DFT results

r²SCAN run on ZnO (P63mc) with Mg on 2.78% of the Zn sites (1.2×10²¹ cm⁻³), periodic array of neutral dopants, at the undoped r2SCAN lattice, no spin-orbit coupling (remark: not checked against measurements) finished: number of itinerant carriers in the host bands per dopant = 0.00